First-principles data

With DFT-HSE06, we obtain for Ba₅BiAsO₂ [No. 8] a crystallographic density Dx of 5.585 g/cm3, an average nearest-neighbor distance of 2.713 Å, a cell parameter a of 14.32 Å, a b of 5.533 Å, a unit-cell parameter c of 7.914 Å and an angle β between the conventional lattice vectors a and c of 108.1 deg.
With DFT-r2SCAN, we obtain for KVSe₂ [No. 194] a crystallographic density Dx of 4.789 g/cm3, an average nearest-neighbor distance of 2.706 Å, a cell parameter a of 3.525 Å, a unit-cell parameter c of 15.98 Å and an average V-site bond length (6 nearest neighbors) of 2.540 Å.
Calculations on CaMgCu2Sb2 [P-3m1] with DFT-r2SCAN yield a crystallographic density Dx of 5.706 g/cm3, an average nearest-neighbor distance of 2.748 Å, a cell parameter a of 4.392 Å, a unit-cell parameter c of 7.577 Å and an average Sb-site bond length (3 nearest neighbors) of 2.626 Å.
With DFT-HSE06, we obtain for Ba2STe [P4/nmm] a crystallographic density Dx of 4.222 g/cm3, an average nearest-neighbor distance of 3.083 Å, a cell parameter a of 5.567 Å, a unit-cell parameter c of 11.02 Å and an average S-site bond length (5 nearest neighbors) of 2.983 Å.
Calculations on TiNi2Al [Fm-3m] (+0.8% biaxial strain in the (001) plane) with DFT-r2SCAN yield a crystallographic density Dx of 6.346 g/cm3, an average nearest-neighbor distance of 2.538 Å, a minimum first-shell distance around Al of 2.538 Å, a longest Al–X distance (X = first-shell neighbor) of 2.538 Å and a lattice strain perpendicular to the (001) planes of -0.933 %. In the lab, unstrained TiNi2Al (DO3, Fm-3m) shows a density of 6.38 g/cm³.
With r2SCAN+D3(BJ), we obtain for Bi₂S₂Se [No. 166] a crystallographic density Dx of 6.883 g/cm3, an average nearest-neighbor distance of 2.799 Å, a cell parameter a of 4.063 Å, a unit-cell parameter c of 28.40 Å and an average Bi-site bond length (3 nearest neighbors) of 2.733 Å.
With HSE06+D3, we obtain for C₆H₆Cl₂N₂O [No. 2] a crystallographic density Dx of 1.634 g/cm3, an average nearest-neighbor distance of 1.241 Å, a cell parameter a of 7.455 Å, a b of 7.545 Å, a unit-cell parameter c of 7.602 Å and an avg. 1NN shell distance (Cl site) of 2.109 Å.
Calculations on alpha-tungsten monocarbide with DFT-r2SCAN yield a crystallographic density Dx of 15.54 g/cm3, an average nearest-neighbor distance of 2.203 Å, a cell parameter a of 2.917 Å, a unit-cell parameter c of 2.840 Å and a minimum W–neighbor distance d_min of 2.203 Å. In experiments on WC (P-6m2), the density is 15.72 g/cm³ (hexagonal) and a = 2.906, c = 2.839 Å (α, hexagonal).
With DFT-r2SCAN, we obtain for NbRuCoGa [F-43m] a crystallographic density Dx of 9.578 g/cm3, an average nearest-neighbor distance of 2.629 Å, a cell parameter a of 6.071 Å and an average Ga-site bond length (8 nearest neighbors) of 2.629 Å.
Calculations on Ga₂NSb [No. 156] (at 5 GPa) with DFT-r2SCAN yield a crystallographic density Dx of 6.483 g/cm3, an average nearest-neighbor distance of 2.121 Å, a minimum first-shell distance around N of 1.916 Å, a longest N–X distance (X = first-shell neighbor) of 1.969 Å and a relative volume change of -7.675 %.
With DFT-r2SCAN, we obtain for CuCo₇ [No. 187] a crystallographic density Dx of 9.187 g/cm3, an average nearest-neighbor distance of 2.466 Å, a cell parameter a of 4.973 Å, a unit-cell parameter c of 4.018 Å and an average Cu-site bond length (12 nearest neighbors) of 2.481 Å.
With DFT-r2SCAN, we obtain for TiIrO4 [P-421m] a crystallographic density Dx of 7.964 g/cm3 and an average nearest-neighbor distance of 1.939 Å.
Calculations on MnPt6In [P4/mmm] with DFT-PBEsol yield a crystallographic density Dx of 18.30 g/cm3, an average nearest-neighbor distance of 2.738 Å, a cell parameter a of 3.931 Å, a unit-cell parameter c of 7.870 Å and an average Pt-site bond length (12 nearest neighbors) of 2.781 Å.
With DFT-PBEsol, we obtain for GdAg₂In [No. 123] (P4/mmm-ordered, unlike-pair fraction 67%) a crystallographic density Dx of 9.478 g/cm3, an average nearest-neighbor distance of 2.985 Å, a cell parameter a of 7.073 Å and a unit-cell parameter c of 6.834 Å.
Calculations on ZrSnSi₆C₄Ge₄ [No. 38] with DFT-r2SCAN yield a crystallographic density Dx of 4.593 g/cm3, an average nearest-neighbor distance of 2.069 Å, a cell parameter a of 6.354 Å, a b of 7.624 Å, a unit-cell parameter c of 10.70 Å and an average Zr-site bond length (4 nearest neighbors) of 2.491 Å.
Calculations on PdNbSe [No. 198] with DFT-r2SCAN yield a crystallographic density Dx of 8.001 g/cm3, an average nearest-neighbor distance of 2.589 Å, a cell parameter a of 6.136 Å and an average Nb-site bond length (4 nearest neighbors) of 2.595 Å.
Calculations on Cs₂RbHg₁₂As₉ [No. 65] with DFT-PBEsol yield a crystallographic density Dx of 9.093 g/cm3, an average nearest-neighbor distance of 2.902 Å, a cell parameter a of 6.749 Å, a b of 20.39 Å, a unit-cell parameter c of 9.112 Å and an average Hg-site bond length (9 nearest neighbors) of 3.113 Å.
Calculations on Pt₂Re₂Se₅Te₃ [No. 156] with rev-vdW-DF2 yield a crystallographic density Dx of 9.447 g/cm3, an average nearest-neighbor distance of 2.609 Å, a cell parameter a of 3.554 Å, a unit-cell parameter c of 24.75 Å and an average Pt-site bond length (6 nearest neighbors) of 2.609 Å.
Calculations on Hf3Pd2Al3 [P-62m] with DFT-r2SCAN yield a crystallographic density Dx of 9.433 g/cm3, an average nearest-neighbor distance of 2.761 Å, a cell parameter a of 7.127 Å, a unit-cell parameter c of 3.319 Å and an average Al-site bond length (12 nearest neighbors) of 3.012 Å.
With DFT-HSE06, we obtain for SrTaAsO6 [P312] a crystallographic density Dx of 5.982 g/cm3, an average nearest-neighbor distance of 1.935 Å, a cell parameter a of 5.124 Å, a unit-cell parameter c of 5.366 Å and an average As-site bond length (6 nearest neighbors) of 1.839 Å.
With DFT-r2SCAN, we obtain for Cu₂HgGeSe₃Te [No. 39] a crystallographic density Dx of 6.466 g/cm3, an average nearest-neighbor distance of 2.465 Å, a cell parameter a of 8.354 Å, a b of 8.324 Å and a unit-cell parameter c of 11.30 Å.
Calculations on CdCuTiSe4 [I-4] with DFT-r2SCAN yield a crystallographic density Dx of 4.902 g/cm3, an average nearest-neighbor distance of 2.436 Å, a cell parameter a of 5.626 Å, a unit-cell parameter c of 11.55 Å and an average Cu-site bond length (4 nearest neighbors) of 2.406 Å.
Calculations on ZrTaV4 [I-4m2] with DFT-PBEsol yield a crystallographic density Dx of 8.648 g/cm3 and an average nearest-neighbor distance of 2.667 Å.
With DFT-r2SCAN, we obtain for Zr₂IrGa₃ [No. 166] a crystallographic density Dx of 9.658 g/cm3, an average nearest-neighbor distance of 2.733 Å, a cell parameter a of 5.235 Å, a unit-cell parameter c of 12.69 Å and an average Zr-site bond length (16 nearest neighbors) of 3.093 Å.